Task: estimate the r2SCAN meta-GGA result for an oxygen atom occupying a carbon lattice site neighboring an arsenic atom occupying a silicon lattice site in 4H-SiC (4H structure, charge state +1, at the carbon site coordinated by 4 Si at 1.88 to 1.90 Å and the silicon site coordinated by 4 C at 1.88 to 1.89 Å) (remark: such values missed their lab check).
Answer: initial-state C 1s binding-energy shift from the perfect crystal (mean over 2 atoms 3.1 Å from the defect's centre) 0.69 eV, initial-state Si 2p binding-energy shift from the perfect crystal (mean over 2 atoms 3.3 Å from the defect's centre) 0.40 eV, initial-state C 1s binding-energy shift from the perfect crystal (mean over 2 atoms 3.5 Å from the defect's centre) 0.40 eV, initial-state C 1s binding-energy shift from the perfect crystal (mean over 2 atoms 3.7 Å from the defect's centre) 0.29 eV and initial-state Si 2p binding-energy shift from the perfect crystal (mean over 2 atoms 4.2 Å from the defect's centre) 0.35 eV